Calculated properties

InGaZnO4 in the amorphous phase, In atom (neighbours O at 2.18, 2.20, 2.22, 2.22, 2.25 and 2.32 Å; nearest metal Zn at 3.06 Å; 3.92 Å from the defect) at an O vacancy (charge +1; the missing O was bonded to 2 In and 2 Zn; nearest metals In at 2.1 Å, Zn at 2.4 Å, In at 2.4 Å, Zn at 2.8 Å and Zn at 3.8 Å); LAK on r2SCAN geometries (remark: not checked against measurements; a learned potential made the glass; it may ionize in a larger cell; the isotropic part lacks core polarization; this form is never the stable one in HSE06); Fermi contact term for ¹¹⁵In: 329 MHz; ¹¹⁵In hyperfine coupling tensor principal component (smallest in magnitude): 326 MHz; ¹¹⁵In hyperfine interaction along the principal axis of second-strongest coupling: 326 MHz; ¹¹⁵In HFCC (largest-magnitude principal component): 336 MHz
indium zinc oxide (amorphous, 5 In per 1 Zn), In atom (neighbours O at 2.08, 2.12, 2.19, 2.19, 2.22 and 2.29 Å; nearest metal In at 3.01 Å; 4.08 Å from the defect) at interstitial H (charge 0; as H on metal; nearest metals In at 2.0 Å, In at 2.1 Å, Zn at 3.1 Å, In at 3.2 Å and In at 3.5 Å); LAK on r2SCAN geometries (remark: a learned potential made the glass; the structure isn't a minimum in HSE06; the isotropic part lacks core polarization; this form is never the stable one in HSE06); Fermi contact term for ¹¹⁵In: -74.0 MHz; ¹¹⁵In hyperfine coupling tensor principal component (smallest in magnitude): -63.2 MHz; ¹¹⁵In hyperfine interaction along the principal axis of second-strongest coupling: -78.2 MHz; ¹¹⁵In HFCC (largest-magnitude principal component): -80.5 MHz
amorphous In-Ga oxide (In:Ga = 2:1), metal with the most spin at an O vacancy (charge +1); HSE06 on r2SCAN geometries (remark: not checked against measurements; a learned potential made the glass; this method's Ga and In couplings were 30 to 70% too small in two measured radicals; the isotropic part lacks core polarization; such forms are almost never the stable ones; most sites may ionize in a larger cell; some sites aren't minima in HSE06); isotropic ¹¹⁵In hyperfine coupling (mean over 9 sites where that is In): 2646 MHz; minimum isotropic ¹¹⁵In hyperfine coupling constant among 9 sites where that atom is In: 1541 MHz; maximum isotropic ¹¹⁵In hyperfine coupling constant among 9 sites where that atom is In: 4386 MHz; scatter (1σ) of the isotropic ¹¹⁵In hyperfine coupling (over 9 sites where that is In): 988 MHz
amorphous In-Ga-Zn oxide (In:Ga:Zn = 2:3:1), In atom (neighbours O at 2.06, 2.17, 2.25 and 2.25 Å; nearest metal Zn at 2.94 Å; 3.85 Å from the defect) with the most spin in its sphere at an O vacancy holding one H (charge 0; as H on metal; the missing O was bonded to 1 In and 2 Ga; nearest metals In at 2.0 Å, Zn at 2.2 Å, In at 3.1 Å, Ga at 3.2 Å and Ga at 3.2 Å); LAK on r2SCAN geometries (remark: not checked against measurements; a learned potential made the glass; the isotropic part lacks core polarization; this form is never the stable one in HSE06); Fermi contact term for ¹¹⁵In: 4414 MHz; ¹¹⁵In hyperfine coupling tensor principal component (smallest in magnitude): 4316 MHz; ¹¹⁵In hyperfine interaction along the principal axis of second-strongest coupling: 4316 MHz; ¹¹⁵In HFCC (largest-magnitude principal component): 4609 MHz